Calculated properties

Q: What does r²SCAN+rVV10 give for zinc blende gallium(III) antimonide (F-43m)?
A: The density is 5.59 g/cm³, the energy above competing phases is -206 meV/atom and the cohesive energy is 3.12 eV/atom.
As measured, it has a density of 5.65 g/cm³ (sphalerite, X-ray density) and a cohesive energy of 139 kcal/mol (four-coordinate structure).

Q: What does r²SCAN+U give for Sr3Co2O6 (C2/c)?
A: The density is 5.69 g/cm³ and the energy above competing phases is -8 meV/atom.

Task: estimate the DFT (r2SCAN) result for ZrTiN2 (P4/mmm).
Answer: density 6.35 g/cm³, energy above competing phases 87 meV/atom, cohesive energy 6.85 eV/atom and states at Fermi level 0.41 per eV per atom

Task: estimate the DFT (r2SCAN) result for Nb3B2 (P4/mbm).
Answer: density 7.86 g/cm³, energy above competing phases -32 meV/atom, cohesive energy 7.05 eV/atom and states at Fermi level 0.27 per eV per atom
As measured, it has a density of 8 g/cm³ (X-ray).

Task: estimate the DFT (r2SCAN) result for Y3Co2Ge3 (Cmcm).
Answer: density 6.54 g/cm³, energy above competing phases 11 meV/atom, cohesive energy 4.91 eV/atom and states at Fermi level 0.32 per eV per atom

Q: What does DFT (r2SCAN) give for CaNi2Ge2 (I4/mmm)?
A: The density is 6.15 g/cm³, the energy above competing phases is -44 meV/atom, the cohesive energy is 4.38 eV/atom and the states at Fermi level is 0.59 per eV per atom.

Task: estimate the DFT (r2SCAN) result for Ba2Ag3In2 (Cmcm).
Answer: density 6.80 g/cm³, energy above competing phases 47 meV/atom, cohesive energy 2.86 eV/atom and states at Fermi level 0.49 per eV per atom

Task: estimate the r²SCAN+rVV10 result for BGGS (P1).
Answer: density 3.90 g/cm³, energy above competing phases -20 meV/atom and cohesive energy 4.21 eV/atom
Experiment gives BaGa2GeS6 (trigonal, R3) a density of 3.902 g/cm³ (X-ray density).

Q: What does DFT (r2SCAN) give for Hg2Cd2ZnTe5 (I-4m2)?
A: The density is 6.50 g/cm³, the energy above competing phases is 11 meV/atom and the cohesive energy is 2.00 eV/atom.

Task: estimate the DFT (r2SCAN) result for Mg2C3 (Pnnm).
Answer: density 2.24 g/cm³, energy above competing phases 59 meV/atom and cohesive energy 5.19 eV/atom
Experiment gives it a density of 2.204 g/cm³ (X-ray).

Q: What does DFT (r2SCAN) give for HfMn6Ge6 (P6/mmm)?
A: The density is 8.59 g/cm³, the energy above competing phases is 6 meV/atom, the cohesive energy is 4.03 eV/atom and the states at Fermi level is 0.25 per eV per atom.

Task: estimate the DFT (r2SCAN) result for Y2NiIn8 (P4/mmm).
Answer: density 7.57 g/cm³, energy above competing phases -2 meV/atom, cohesive energy 3.36 eV/atom and states at Fermi level 0.38 per eV per atom

Task: estimate the DFT (r2SCAN) result for Dy2PdGa3 (Cm).
Answer: density 8.98 g/cm³, energy above competing phases 18 meV/atom and states at Fermi level 0.41 per eV per atom

Q: What does DFT (r2SCAN) give for MgGe2O5 (Cmcm)?
A: The density is 4.90 g/cm³, the energy above competing phases is 91 meV/atom and the cohesive energy is 5.02 eV/atom.

Task: estimate the DFT (r2SCAN) result for Sc5SeS5 (C2/m).
Answer: density 3.57 g/cm³, energy above competing phases 42 meV/atom, cohesive energy 5.52 eV/atom and states at Fermi level 0.37 per eV per atom

Q: What does r²SCAN+U give for CuZnW2O8 (P1)?
A: The density is 7.82 g/cm³ and the energy above competing phases is 5 meV/atom.